DFT results

Crystal & Method & Remark & Result \\
\hline
amorphous SiYAlO$_x$N$_y$ (Si:Y:Al = 59:30:11, O:N = 66:34) & r²SCAN+rVV10 & a learned potential made the glass & mass per unit volume 3.636 g/cc; E-modulus 123 GPa; mean coordination of the cations 4.75; mean bond length ⟨d⟩ 1.971 Å; formation energy E$_f$ -2.57 eV atom⁻¹ \\
amorphous In$_{0.09}$Ge$_{0.36}$As$_{0.06}$Se$_{0.49}$ & r²SCAN+rVV10 & a learned potential made the glass & mass per unit volume 4.919 g/cc; E-modulus 30.4 GPa; average CN 3.11; mean bond length ⟨d⟩ 2.522 Å; formation energy E$_f$ -0.204 eV atom⁻¹ \\
amorphous Ti70Ca30 & DFT-r2SCAN & a learned potential made the glass & mass per unit volume 3.116 g/cc; average CN 11.9; mean bond length ⟨d⟩ 3.184 Å; formation energy E$_f$ 0.228 eV atom⁻¹ \\
amorphous Fe$_{0.67}$Co$_{0.12}$B$_{0.21}$ & DFT-r2SCAN & a learned potential made the glass & mass per unit volume 7.492 g/cc; average CN 12.2; mean bond length ⟨d⟩ 2.458 Å; formation energy E$_f$ 0.00459 eV atom⁻¹ \\
amorphous Si$_{0.65}$Na$_{0.3}$B$_{0.05}$O$_{1.525}$ & r²SCAN+rVV10 & a learned potential made the glass & mass per unit volume 2.397 g/cc; E-modulus 59.7 GPa; mean coordination of the cations 4.40; mean bond length ⟨d⟩ 1.913 Å; formation energy E$_f$ -2.81 eV atom⁻¹ \\
amorphous Zr53B40Mo7 & DFT-r2SCAN & a learned potential made the glass & mass per unit volume 6.301 g/cc; average CN 11.1; mean bond length ⟨d⟩ 2.780 Å; formation energy E$_f$ -0.320 eV atom⁻¹ \\
amorphous Ga35Si30W20Sn15 oxide & r²SCAN+rVV10 & a learned potential made the glass & mass per unit volume 4.564 g/cc; E-modulus 58.9 GPa; mean coordination of the cations 4.55; mean bond length ⟨d⟩ 1.829 Å; formation energy E$_f$ -2.25 eV atom⁻¹ \\
amorphous Zr58Si27Ti15 & DFT-r2SCAN & a learned potential made the glass & mass per unit volume 5.683 g/cc; average CN 11.9; mean bond length ⟨d⟩ 3.048 Å; formation energy E$_f$ -0.419 eV atom⁻¹ \\
amorphous Si50La21Ti19Al10 oxide & r²SCAN+rVV10 & a learned potential made the glass & mass per unit volume 3.630 g/cc; E-modulus 79.7 GPa; mean coordination of the cations 4.89; mean bond length ⟨d⟩ 1.972 Å; formation energy E$_f$ -3.23 eV atom⁻¹ \\
amorphous Fe$_{0.66}$Cr$_{0.09}$B$_{0.25}$ & DFT-r2SCAN & a learned potential made the glass & mass per unit volume 7.127 g/cc; average CN 12.0; mean bond length ⟨d⟩ 2.449 Å; formation energy E$_f$ 0.0393 eV atom⁻¹ \\
amorphous Al51Sc35Lu14 oxide & r²SCAN+rVV10 & a learned potential made the glass & mass per unit volume 4.357 g/cc; E-modulus 133 GPa; mean coordination of the cations 5.17; mean bond length ⟨d⟩ 1.996 Å; formation energy E$_f$ -3.49 eV atom⁻¹ \\
amorphous LaZrO$_x$N$_y$ (La:Zr = 50:50, O:N = 50:50) & r²SCAN+rVV10 & a learned potential made the glass & mass per unit volume 5.772 g/cc; E-modulus 91.0 GPa; mean coordination of the cations 5.70; mean bond length ⟨d⟩ 2.326 Å; formation energy E$_f$ -2.61 eV atom⁻¹ \\
amorphous Al$_{0.35}$Ta$_{0.35}$La$_{0.3}$O$_{1.85}$ & a learned potential & - & density (d) 6.112 g/cc; number density of atoms 72.82 atoms/nm³; average cation CN 5.884 \\
amorphous Fe74B26 & DFT-r2SCAN & a learned potential made the glass & mass per unit volume 7.238 g/cc; average CN 12.1; mean bond length ⟨d⟩ 2.437 Å; formation energy E$_f$ -0.0106 eV atom⁻¹ \\
amorphous Si$_{0.7}$Al$_{0.2}$Ca$_{0.1}$O$_{1.8}$ & r²SCAN+rVV10 & a learned potential made the glass & mass per unit volume 2.407 g/cc; E-modulus 72.7 GPa; mean coordination of the cations 4.21; mean bond length ⟨d⟩ 1.764 Å; formation energy E$_f$ -3.06 eV atom⁻¹ \\
amorphous Zr$_{0.5}$Bi$_{0.25}$Pb$_{0.15}$Ti$_{0.1}$O$_{1.725}$ & r²SCAN+rVV10 & a learned potential made the glass & mass per unit volume 6.675 g/cc; E-modulus 80.1 GPa; mean coordination of the cations 5.75; mean bond length ⟨d⟩ 2.190 Å; formation energy E$_f$ -2.80 eV atom⁻¹ \\
amorphous SiBO$_x$N$_y$ (Si:B = 83:17, O:N = 37:63) & r²SCAN+rVV10 & a learned potential made the glass & mass per unit volume 2.719 g/cc; E-modulus 173 GPa; mean coordination of the cations 3.83; mean bond length ⟨d⟩ 1.672 Å; formation energy E$_f$ -1.64 eV atom⁻¹ \\
amorphous Fe–Ta–B (70 at.% Fe, 10 at.% Ta and 20 at.% B) & DFT-r2SCAN & a learned potential made the glass & mass per unit volume 8.854 g/cc; average CN 12.2; mean bond length ⟨d⟩ 2.516 Å; formation energy E$_f$ 0.0212 eV atom⁻¹ \\
amorphous Si$_{0.495}$Al$_{0.405}$Ta$_{0.1}$O$_{1.848}$ & a learned potential & - & density (d) 2.944 g/cc; number density of atoms 69.62 atoms/nm³; average cation CN 4.182 \\
amorphous Si$_{0.14}$As$_{0.27}$S$_{0.59}$ & a learned potential & - & density (d) 2.437 g/cc; number density of atoms 34.07 atoms/nm³; mean coordination number (MCN) 2.558 \\
amorphous SiBO$_x$N$_y$ (Si:B = 93:7, O:N = 46:54) & r²SCAN+rVV10 & a learned potential made the glass & mass per unit volume 2.661 g/cc; E-modulus 154 GPa; mean coordination of the cations 3.91; mean bond length ⟨d⟩ 1.679 Å; formation energy E$_f$ -1.79 eV atom⁻¹ \\
amorphous Ti$_{0.76}$Bi$_{0.24}$O$_{1.88}$ & r²SCAN+rVV10 & a learned potential made the glass & mass per unit volume 5.331 g/cc; E-modulus 100 GPa; mean coordination of the cations 5.72; mean bond length ⟨d⟩ 2.044 Å; formation energy E$_f$ -2.91 eV atom⁻¹ \\
amorphous Si$_{0.54}$La$_{0.4}$Ti$_{0.06}$O$_{1.8}$ & r²SCAN+rVV10 & a learned potential made the glass & mass per unit volume 4.356 g/cc; E-modulus 79.6 GPa; mean coordination of the cations 5.46; mean bond length ⟨d⟩ 2.140 Å; formation energy E$_f$ -3.35 eV atom⁻¹ \\
amorphous Si$_{0.63}$Al$_{0.22}$B$_{0.1}$Y$_{0.05}$O$_{1.815}$ & r²SCAN+rVV10 & a learned potential made the glass & mass per unit volume 2.371 g/cc; E-modulus 63.0 GPa; mean coordination of the cations 4.03; mean bond length ⟨d⟩ 1.690 Å; formation energy E$_f$ -2.99 eV atom⁻¹ \\
amorphous Si$_{0.5}$K$_{0.3}$Ge$_{0.2}$O$_{1.55}$ & r²SCAN+rVV10 & a learned potential made the glass & mass per unit volume 2.628 g/cc; E-modulus 40.9 GPa; mean coordination of the cations 4.81; mean bond length ⟨d⟩ 2.159 Å; formation energy E$_f$ -2.56 eV atom⁻¹ \\
amorphous Si$_{0.05}$Te$_{0.33}$Se$_{0.62}$ & r²SCAN+rVV10 & a learned potential made the glass & mass per unit volume 4.732 g/cc; E-modulus 15.7 GPa; average CN 2.18; mean bond length ⟨d⟩ 2.508 Å; formation energy E$_f$ 0.0293 eV atom⁻¹ \\
amorphous Fe$_{0.85}$Ni$_{0.05}$B$_{0.05}$P$_{0.05}$ & DFT-r2SCAN & a learned potential made the glass & mass per unit volume 7.473 g/cc; average CN 12.4; mean bond length ⟨d⟩ 2.554 Å; formation energy E$_f$ 0.0470 eV atom⁻¹ \\
amorphous SiSrO$_x$N$_y$ (Si:Sr = 63:37, O:N = 65:35) & r²SCAN+rVV10 & a learned potential made the glass & mass per unit volume 3.498 g/cc; E-modulus 83.4 GPa; mean coordination of the cations 5.01; mean bond length ⟨d⟩ 2.154 Å; formation energy E$_f$ -2.45 eV atom⁻¹ \\
amorphous Si90Mg10 oxynitride with 29% N & r²SCAN+rVV10 & a learned potential made the glass & mass per unit volume 2.604 g/cc; E-modulus 111 GPa; mean coordination of the cations 4.06; mean bond length ⟨d⟩ 1.716 Å; formation energy E$_f$ -2.32 eV atom⁻¹ \\
amorphous Zn70Ge24In6 oxide & r²SCAN+rVV10 & a learned potential made the glass & mass per unit volume 5.369 g/cc; E-modulus 88.7 GPa; mean coordination of the cations 4.35; mean bond length ⟨d⟩ 1.948 Å; formation energy E$_f$ -1.65 eV atom⁻¹ \\
amorphous Zr55Nb45 oxide & r²SCAN+rVV10 & a learned potential made the glass & mass per unit volume 5.158 g/cc; E-modulus 119 GPa; mean coordination of the cations 6.34; mean bond length ⟨d⟩ 2.073 Å; formation energy E$_f$ -3.28 eV atom⁻¹ \\
amorphous Ti$_{0.56}$Ca$_{0.32}$Fe$_{0.12}$ & DFT-r2SCAN & a learned potential made the glass & mass per unit volume 3.152 g/cc; average CN 12.0; mean bond length ⟨d⟩ 3.171 Å; formation energy E$_f$ 0.221 eV atom⁻¹ \\